{"compound": "Si₃H₈* → SiH₃SiHSiH₃* + H* on Cl-precovered, Si-terminated NbSi₂(101̄2) (9.1 Cl/nm²)", "system": "1.53 nm² cell", "method": "RPBE//rev-vdW-DF2", "remark": "not checked against measurements; the surface itself rearranges; an adsorbed state may be short-lived; it may split as it lands; the layer rearranges into a lower form than its reference; the layer rearranges into a higher form than its reference, and a lower one may exist; the layer has a lower arrangement that the search missed; the search may have missed a lower arrangement of the layer; may include a further rebuilding of the surface", "reaction energy for separately adsorbed reactants and products [eV]": 0.72}
{"compound": "reaction CuO(iPr-amd)* → CuO* + iPr-amd* on Cu(111)", "system": "iPr-amd: N,N'-diisopropylacetamidinate", "method": "rev-vdW-DF2", "remark": "this method puts whole depositions too far uphill", "reaction energy for separately adsorbed reactants and products [eV]": 0.77}
{"compound": "non-crystalline LaAlO₃", "system": "reaction Al-O + NH3 → Al-NH2 + H-O of one molecule with one Al-O bond, mean over 3 typical bonds", "method": "r2SCAN on r2SCAN+rVV10 geometries", "remark": "the same calculation in r2SCAN+rVV10 missed its lab check on reaction energies; a learned potential made the glass; the search is unsure in glasses with a metal; at some sites the attacked bond doesn't fully break; at some sites the search may have missed a lower form; at some sites it includes a lasting rearrangement of the glass", "Δ_rE relative to the infinitely separated molecule and glass, negative if exoergic [eV]": 1.77}
{"compound": "4H-SiC (0001) surface with the remaining sites H-covered", "system": "reaction Si2H6(g) → SiH3* + SiH3* (dissociative adsorption) at two neighbouring top atoms (bare Si and bare Si), 0.98 nm² cell", "method": "HSE06-D3(BJ)//r2SCAN+rVV10", "remark": "not checked against measurements; its electronic state is in doubt", "reaction energy with the separated reactants as the zero of energy, to the product [eV]": -3.32}
{"compound": "the reaction CF3C(O)CCOH* → CF3C(O)CCO* + H* on Rh(100)", "method": "RPBE//rev-vdW-DF2", "remark": "not checked against measurements", "reaction energy for separately adsorbed reactants and products [eV]": 0.08}
{"compound": "reaction Al(Me-amd)I2* → Al(Me-amd)I* + I* on Al/Cu-terminated η2-CuAl(001) (axes b < c < a)", "system": "Me-amd: N,N'-dimethylacetamidinate", "method": "rev-vdW-DF2", "remark": "this method puts whole depositions too far uphill", "reaction energy for separately adsorbed reactants and products [eV]": -0.21}
{"compound": "reaction Hf(CH3)2Cp2* → Hf(cyclo[CCHCHCHCH])(CH3)2(Cp)* + H* on Hf/N-terminated HfN(100)", "method": "optB88-vdW//rev-vdW-DF2", "remark": "this method puts whole depositions too far uphill; an adsorbed state has a lower form, perhaps behind a barrier", "reaction energy for separately adsorbed reactants and products [eV]": -1.91}
{"compound": "Ru–ligand bond scission on Al/Ru-terminated RuAl(110) (Ru(cyclo[C(CH₂CH₂)CHCHCHCH])* → Ru* + cyclo[C(CH₂CH₂)CHCHCHCH]*)", "method": "RPBE//rev-vdW-DF2", "remark": "this method puts whole depositions too far uphill", "reaction energy for separately adsorbed reactants and products [eV]": 0.97}
{"compound": "reaction Ni(CH3CH(CH2)NCHCHNCH(CH3)CH3)(iPr-dad)* → Ni(iPr-dad)* + CH3CH(CH2)NCHCHNCH(CH3)CH3* on Al-terminated NiAl(100)", "system": "iPr-dad: 1,4-diisopropyl-1,4-diazabutadiene", "method": "r2SCAN+rVV10//rev-vdW-DF2", "remark": "this method puts whole depositions too far uphill", "reaction energy for separately adsorbed reactants and products [eV]": -1.10}
{"compound": "dissociation of adsorbed MoI₂ into MoI* and I* on Si-terminated Mo₅Si₃(110)", "method": "RPBE//rev-vdW-DF2", "remark": "this method puts whole depositions too far uphill", "reaction energy for separately adsorbed reactants and products [eV]": 0.49}
{"compound": "amorphous HfO2 with 6.7 OH per nm²", "system": "reaction O-H* + AlMe2Cl → O-AlMeCl* + CH4 (first ligand exchange), 1.19 nm² cell", "method": "rev-vdW-DF2//r2SCAN+rVV10", "remark": "not checked against measurements; one patch of a glass that a learned potential made; other bonds change too", "net energy change from isolated reactants to isolated products [eV]": -3.05, "energy change on going from infinitely separated reactants to surface-bound products, before any desorb [eV]": -3.25, "energy of desorption of the volatile reaction product [eV]": 0.20}
{"compound": "LaF3(0001)", "system": "ligand transfer F* + MoO2Cl2 → Cl* + MoO2FCl, which hands Cl to a top La atom (originally bonded to 9 F), 1.33 nm² cell", "method": "HSE06-D3(BJ)//r2SCAN+rVV10", "remark": "not checked against measurements; other bonds change too", "reaction energy from the most strongly bound state found to the separated products [eV]": 1.43}